Formula & Space group & System & Theory & Remark & Surface energy γ [J/m^2] \\
\hline
Ba3Cu2O5(010) surface & Immm & 4.0 Å thick film & BEEF-vdW & doubtful: it includes the strain energy of another functional's geometry & 0.6 \\
Y2ScAu(010) surface & Imm2 & 10.2 Å thick film & PET-OMAD-S (machine-learned potential) & - & 0.8 \\
La3ZnIn2(11-20) surface & P-3m1 & 8.1 Å thick film & DFT (r2SCAN) & - & 0.8 \\
Ba2NbN3(001) surface & C2/c & 19.7 Å thick film & PET-MAD-S 1.6 (machine-learned potential) & - & 0.8 \\
Sc3Rh4Zn(10-10) surface & R-3m & 6.4 Å thick film & DFT (r2SCAN) & - & 2.0 \\
Ir2S3 (iridium sesquisulfide) & Pbcn & (010) surface, 6.0 Å thick film & DFT (r2SCAN) & - & 1.4 \\
ordered InP0.4As0.4Sb0.2(010) surface & Cm & 4.3 Å thick film & MACE-MPA-0 (machine-learned potential) & - & 0.4 \\
PoSe3(001) surface & Im-3m & 8.8 Å thick film & PET-MAD-S 1.6 (machine-learned potential) & - & 0.1 \\
Tl2PtCl4Br2(101) surface & I4/mmm & 17.1 Å thick film & DFT (r2SCAN) & - & 0.1 \\
Fe3Co5 & P3m1 & (11-20) surface, 4.9 Å film & PET-OMat-S (machine-learned potential) & - & 2.5 \\
CaNi2Cu4 & I4/mmm & (100) surface, 9.3 Å film & DFT (r2SCAN) & - & 1.5 \\
Ag2SnTe3 & Cmc21 & (100) surface, 6.7 Å film & PET-OMat-S (machine-learned potential) & - & 0.1 \\